| Formula | Space group | Functional | Mixing enthalpy with respect to R3̄m In₃Se and R3̄m In₃S [meV per atom] |
|---|---|---|---|
| In12SeS3 | R-3m | PET-OMat-S (machine-learned potential) | 3.581 |
| ordered In₃Se₀.₇₅S₀.₂₅ | R3̄m, #166 | PET-OMat-S (machine-learned potential) | 3.157 |
| ordered In₃Se₀.₅S₀.₅ | P2/m, #10 | PET-OMat-S (machine-learned potential) | 3.676 |